When Na₂GeSeTe in P2₁/m is calculated with SCAN+rVV10 (remark: doubtful: it includes the strain energy of another functional's geometry), the ΔEf is -0.7 eV per atom.
We ran HSE06 hybrid DFT on YNi2SiP in I4mm and found that its ΔEf is -1.1 eV per atom.
When RhLiS₂ in P-3m1 is calculated with DFT (PBEsol), the ΔEf is -0.9 eV per atom.
When CuRb₂F₅ in P4/mmm is calculated with r²SCAN+rVV10 (remark: not the ground state), the ΔEf is -2.5 eV per atom.
When PbSnSeTe in P6₃mc is calculated with DFT-LDA, the ΔEf is -0.2 eV per atom.
When NiIrNbMg in F-43m is calculated with HSE06 hybrid DFT (remark: doubtful: it includes the strain energy of another functional's geometry), the ΔEf is -0.4 eV per atom.
We ran r²SCAN+SOC on Cu2Sn in P4/nmm and found that its ΔEf is 0.0 eV per atom.
When Ag2In2SnSb in P-4m2 is calculated with DFT (PBEsol), the ΔEf is 0.0 eV per atom.
When CoIrRuNb in Pmmm is calculated with DFT (PBEsol), the ΔEf is -0.3 eV per atom.
When AlGaSrS₄ in P4/nbm is calculated with HSE06 hybrid DFT, the ΔEf is -1.5 eV per atom.
When Cu₃AgY₂ in P4mm is calculated with HSE06 hybrid DFT (remark: doubtful: it includes the strain energy of another functional's geometry), the ΔEf is -0.2 eV per atom.
When GaIn₃S₄Te₂ in Cm is calculated with SOGGA, the ΔEf is -0.4 eV per atom.
We ran SevenNet-0 (machine-learned potential) on Pt₄ZrMg₂Ge in P4/mmm and found that its ΔEf is -0.8 eV per atom.
We ran HSE06 hybrid DFT on VWC₂ in P-6 and found that its ΔEf is 0.0 eV per atom.
When Ga₂Ir₂La in I4/mmm is calculated with r2SCAN meta-GGA, the ΔEf is -0.8 eV per atom.
When SnInAu₈Pd₂ in P-1 is calculated with DFT (PBEsol), the ΔEf is -0.2 eV per atom.
When Lu₂SiS in R-3m is calculated with r2SCAN meta-GGA, the ΔEf is -1.5 eV per atom.
When Ba₄SeS₅ in Cm is calculated with OFR2, the ΔEf is -1.8 eV per atom.
When InHg₂CuTe₄ in Cm is calculated with mBEEF, the ΔEf is -0.3 eV per atom.
When Ta₂ZrNbSi₂ in Fmm2 is calculated with DFT (PBEsol), the ΔEf is -0.7 eV per atom.
We ran r²SCAN+D3(BJ)-ATM on BiYK₂S₄ in P2/m (remark: doubtful: it includes the strain energy of another functional's geometry) and found that its ΔEf is -1.6 eV per atom.
When TiRuCu in I4mm is calculated with r²SCAN+SOC, the ΔEf is -0.3 eV per atom.
We ran DFT-LDA on Zr6WPt in I4/mmm (remark: doubtful: it includes the strain energy of another functional's geometry) and found that its ΔEf is -0.2 eV per atom.
We ran r2SCAN meta-GGA on Ti₃HfC₂N₂ in P4/mmm and found that its ΔEf is -1.5 eV per atom.